DFT results

## α-cristobalite SiO$_{2}$(101) surface with 4.9 single silanol groups per nm², band of the Hf-O stretch of OH bonded to Hf (mixed with the bend of OH bonded to Hf; the 2nd highest in wavenumber of 3 such; one mode per cell) at the reacting site before the step Hf-O-H* + GaMe3 → Hf-O-GaMe2* + CH4 (earlier: HfCl4 binds at O-H and loses Cl as HCl, then H2O replaces the grafted group's Cl with OH, releasing HCl (three times)), A$_{cell}$ = 1.6 nm²
rev-vdW-DF2 results
remark: such values missed their lab check in r2SCAN+rVV10; less sure, as it couples to atoms that were held
harmonic frequency: 609 cm^-1